Within PBEsol + spin-orbit coupling + Landauer transport, Mg at the Σ3 (111)[1-10] symmetric tilt grain boundary in bcc W (substituting for W, 2.87 solute atoms per nm²) (remark: the same calculation in r2SCAN missed its lab check on pure metals' clean boundaries; the functionals differ widely on the added resistance; may not be converged) is found to have a segregation-induced change in GB specific resistance of 0.14 fΩ m², an area-normalized resistance of 1.58 fΩ m², an average reflection probability R of 55.5 % and a Landauer–Büttiker conductance per unit area of 0.3518 ×10¹⁵ S/m².

the Zn-doped Σ3 (112)[1-10] symmetric tilt grain boundary of fcc Ir (sitting substitutionally on Ir positions, solute excess counted as 2.76 solute atoms per nm²) was studied in r2SCAN + Landauer transport (remark: this method missed its lab check on pure metals' clean boundaries; may not be converged), where its segregation-induced change in GB specific resistance equals 0.207 fΩ m², its area-normalized resistance equals 0.782 fΩ m², its average reflection probability R equals 61.0 % and its Landauer–Büttiker conductance per unit area equals 0.7801 ×10¹⁵ S/m².